First-principles data

crystal  system  theory  remark  E_th (thermochemical, 0 K) [eV]
gas-phase dissociative electron attachment e⁻ + SiF3(dmp) → SiF2(dmp)⁻ (rearranged) + F  dmp: 3-dimethylaminopropyl  PBE0-D3(BJ)//ωB97X-D3(BJ)  not checked against measurements  5.42
gas-phase dissociative ionization e⁻ + NMe3 → NMe2⁺ + CH3 + 2 e⁻  parent molecule: trimethylamine  B2GP-PLYP-D3(BJ)//ωB97X-D3(BJ)  this method's mean absolute error is over its lab check's limit; a ground state's spin is unsure; the ion is taken intact, though it has a lower isomer  12.01
gas-phase dissociative ionization e⁻ + GaCl3(thf) → GaCl3 + THF⁺ + 2 e⁻  thf: tetrahydrofuran  B2GP-PLYP-D3(BJ)//ωB97X-D3(BJ)  not checked against measurements  10.63
the gas-phase dissociative electron attachment e⁻ + SiF3(OCH2CF3) → SiF3 + OCH2CF3⁻  -  ωB97M-V//ωB97X-D3(BJ)  not checked against measurements  2.94
the gas-phase ion-pair formation e⁻ + CF3OO → CF3⁺ + O2⁻ + e⁻  parent molecule: trifluoromethylperoxyl radical  CCSD(T)//ωB97X-D3(BJ)  not checked against measurements  10.32
electron-induced loss of a singly charged chlorine cation from gas-phase TaFCl2 leaving neutral TaFCl and 2 free electrons  -  r2SCAN-D4//ωB97X-D3(BJ)  not checked against measurements; a ground state's spin is unsure  17.98
the gas-phase dissociative ionization e⁻ + IrH2F2 → IrH2F⁺ + F + 2 e⁻  -  CCSD(T)//ωB97X-D3(BJ)  not checked against measurements  13.65
reaction Zn(O2CH)(g) + e⁻ → Zn(g) + O2CH⁺(g, rearranged) + 2e⁻  -  PBE0-D3(BJ)//ωB97X-D3(BJ)  not checked against measurements  9.74
electron-induced loss of a singly charged hydrogen cation from gas-phase GeH2(NH3) leaving neutral GeH(NH3) and 2 free electrons  -  r2SCAN-D4//ωB97X-D3(BJ)  not checked against measurements  16.54
electron-induced loss of a singly charged bromine cation from gas-phase CuClBr leaving neutral CuCl and 2 free electrons  -  r2SCAN-D4//ωB97X-D3(BJ)  not checked against measurements; the double hybrid and the other functionals disagree  14.60
dissociative attachment of a free electron to TiCl3(NCO) (gas phase, products TiCl2(NCO)⁻ and Cl)  -  r2SCAN-D4//ωB97X-D3(BJ)  not checked against measurements  2.36
the gas-phase dissociative ionization e⁻ + TaCl5(OH2) → TaCl4(OH2) + Cl⁺ + 2 e⁻  -  B2GP-PLYP-D3(BJ)//ωB97X-D3(BJ)  not checked against measurements  16.66
electron-induced loss of a singly charged chlorine cation from gas-phase CHFCl2 leaving neutral CHFCl and 2 free electrons  -  PBE0-D3(BJ)//ωB97X-D3(BJ)  -  16.33
gas-phase dissociative electron attachment e⁻ + GaMe2(OtBu) → GaMe2 + OtBu⁻  -  r2SCAN-D4//ωB97X-D3(BJ)  not checked against measurements  2.21
the gas-phase ion-pair formation e⁻ + AlMeBr → AlMe⁺ + Br⁻ + e⁻  -  ωB97M-V//ωB97X-D3(BJ)  not checked against measurements  7.26
gas-phase ion-pair formation e⁻ + tBuF → tBu⁺ + F⁻ + e⁻  parent molecule: tert-butyl fluoride  B2GP-PLYP-D3(BJ)//ωB97X-D3(BJ)  not checked against measurements  8.22